Computed values

formula	system	method	remark	maximum cross-section σ_max of the 1st of 2 O K-edge absorption peaks [Mb]	O K-edge XANES peak height (absolute cross section, 2nd of 2 peaks) [Mb]
amorphous InGaZnO4	O atom (neighbours Ga at 1.82 Å (which has 5 O), In at 2.03 Å (6 O), Zn at 2.25 Å (5 O)), defect-free quenched configuration #5, spectral broadening 1 eV, measured ZnO peak used as the energy calibration standard	r2SCAN with a full core hole	not checked against measurements; a learned potential made the glass	1.09	0.72